trigonal Au5CoSn6 [#164]; PBEsol; density: 11.43 g/cm³; mean distance to the nearest neighbour: 2.726 Å; lattice constant a: 4.231 Å; lattice constant c: 16.45 Å; mean distance from the Co site to its 8 nearest neighbours: 2.624 Å
monoclinic ordered Zr0.5Ti0.5Cu [#8], -0.5% uniaxial strain along [001]; PBEsol; longest distance from Ti to its first shell of neighbours: 3.191 Å; mean transverse strain: 0.240 %
monoclinic SiO2 [#5], +2% biaxial strain in the (001) plane, other dimensions held; PBE; mean in-plane stress, positive in tension: 2.878 GPa
monoclinic AgP2VSe6 [#5]; rev-vdW-DF2 (remark: doubtful: the average over energy may be far from the value at the Fermi level itself, and can even change the other way); density of states within about 0.2 eV of the Fermi level: 0.495 states/eV per atom
tetragonal RuCo4Si10 [#139], +2% biaxial strain in the (001) plane; PBE; volume: 13.4 Å³ per atom
B6N3AsP2 [Cm], +2% biaxial strain in the (001) plane; GFN1-xTB (tight binding); volume: 9.3 Å³ per atom
tetragonal Sr2Pb2ZrSnTi2O12 [#107]; PBEsol; volume: 13.0 Å³ per atom
hexagonal BN, -1.2% biaxial strain in the (0001) plane; LDA (VWN); calculated band gap: 3.46 eV [experiment: unstrained BN (hexagonal, P63/mmc): band gap = 6.4 eV (approximate)]
monoclinic LiMn3O6 [#8]; r2SCAN; largest spin moment on one atom: 3.680 μB
Hf3Ta3BC5 [Cm], -1.6% biaxial strain in the (001) plane; PBEsol; lattice constant a: 13.76 Å; lattice constant b: 3.154 Å; lattice constant c: 6.483 Å; density: 13.91 g/cm³; mean distance to the nearest neighbour: 2.218 Å; shortest distance from C to its first shell of neighbours: 2.201 Å
hexagonal ordered Ta0.2Nb0.8N [#187], +2% uniaxial strain along [11-20], other dimensions held; r2SCAN; energy relative to the unstrained cell: 7.806 meV/atom; uniaxial stress, positive in tension: 11.48 GPa
hexagonal MoRu [#187]; rev-vdW-DF2; density of states within about 0.2 eV of the Fermi level: 0.927 states/eV per atom; mean Fermi velocity: 5.034 10⁵ m/s
trigonal InBiSe [#156]; PBE+D3(BJ); lattice constant a: 4.095 Å; lattice constant c: 22.78 Å; density: 8.085 g/cm³; mean distance to the nearest neighbour: 2.983 Å; shortest distance from In to its first shell of neighbours: 2.852 Å; longest distance from In to its first shell of neighbours: 3.155 Å
monoclinic NbW3Se5Te3 [#8], +3% biaxial strain in the (100) plane; PBE+D3(BJ); calculated band gap: 0.00 eV
rhombohedral CdZn2Al2O6 [#160]; MACE-MPA-0+D3(BJ) (machine-learned potential); energy of formation: -2.14 eV per atom
RuPt5GeSi5 [Pm]; PBE; density: 12.03 g/cm³; mean distance to the nearest neighbour: 2.454 Å; lattice constant a: 6.083 Å; lattice constant b: 3.469 Å; lattice constant c: 8.448 Å; β of the conventional cell: 93.41 °
tetragonal LiSr4Mg [#97], +1.5% biaxial strain in the (100) plane; PBEsol; density of states within about 0.2 eV of the Fermi level: 1.127 states/eV per atom; energy relative to the unstrained cell: 0.798 meV/atom; mean in-plane stress, positive in tension: 0.219 GPa
Ga4TeSeS2 [P3m1]; r²SCAN+D3(BJ); mean electron mass: 0.17 electron masses
monoclinic In3Ga2AlN6 [#8]; PBE; lattice constant a: 12.44 Å; lattice constant b: 3.370 Å; lattice constant c: 8.080 Å; density: 6.041 g/cm³; mean distance to the nearest neighbour: 2.016 Å; β of the conventional cell: 105.0 °
IrCuAl2 [Cmmm]; SevenNet-l3i5 (machine-learned potential); lowest optical phonon at the zone centre (negative if imaginary): 52.63 cm⁻¹
alpha-SnO [P4/nmm], +1.6% biaxial strain in the (100) plane; PBE+D3(BJ) (remark: without LO-TO splitting); top optical phonon: 450 cm⁻¹
tetragonal Ge2HfZrO6 [#99]; r2SCAN; energy of formation: -2.48 eV per atom
cubic AgRu3 [#221], on the lattice of Ru3Rh; PET-OMat-S (machine-learned potential); lowest optical phonon at the zone centre (negative if imaginary): 109.9 cm⁻¹
rhombohedral PbSc2ZrO6 [#155], at 16 GPa; PBEsol; lattice constant a: 5.538 Å; lattice constant c: 13.03 Å; density: 6.971 g/cm³; mean distance to the nearest neighbour: 2.022 Å; shortest distance from Sc to its first shell of neighbours: 1.989 Å; longest distance from Sc to its first shell of neighbours: 2.077 Å
beta-tin Si; LAK; density of states within about 0.2 eV of the Fermi level: 0.321 states/eV per atom; mean Fermi velocity: 13.17 10⁵ m/s
orthorhombic RhCo11 [#25], +4.5% biaxial strain in the (100) plane; PBEsol; longest distance from Rh to its first shell of neighbours: 2.605 Å; strain normal to the (100) plane: -2.926 %
tetragonal ZrTaSi2 [#123]; r2SCAN; density: 7.520 g/cm³; mean distance to the nearest neighbour: 2.617 Å; lattice constant a: 3.722 Å; lattice constant c: 5.235 Å; mean distance from the Zr site to its 6 nearest neighbours: 2.627 Å
tetragonal TaS4 [#124]; PET-OMat-S (machine-learned potential); volume: 18.6 Å³ per atom
delta-Ni2Al3 [P-3m1]; PBE; density of states within about 0.2 eV of the Fermi level: 0.267 states/eV per atom
orthorhombic ordered Si2.5Ge0.5C2 [#44]; r2SCAN; lattice constant a: 3.156 Å; lattice constant b: 16.43 Å; lattice constant c: 4.596 Å; density: 3.638 g/cm³; mean distance to the nearest neighbour: 1.943 Å; shortest distance from Si to its first shell of neighbours: 1.890 Å
monoclinic BiVSe4 [#8], at 1 GPa; PBE+D3(BJ); net moment: 0.04 μB per atom
trigonal Nb2C [#164], +0.75% shear strain between [11-20] and [0001]; PBE; mean distance to the nearest neighbour: 2.194 Å; shortest distance from Nb to its first shell of neighbours: 2.194 Å; longest distance from Nb to its first shell of neighbours: 2.194 Å